Calculated properties

When interstitial H near the interface between nitrided SiO2 and the (11-20) face of 4H-SiC (6.8 Å into the 4H-SiC from interface 2, bonded to 1 C at charge +1, bonded to 4 Si at charge -1) is calculated with TASK (remark: one site in one model; a metastable level in HSE06; its depth differs with its charge; the same calculation in HSE06 missed its lab check), the transition level above valence band of 4H-SiC (0/-1) is 0.74 eV.